Computed values

DFT-LDA gives the (10-10) face of MnPdGe in P-62m, #189 (10.0 Å thick film) a DOS within ~0.2 eV of EF of 0.522 states/eV per atom, a spin polarization near EF of -34.34 % and a highest spin moment of any atom of 3.248 μ_B.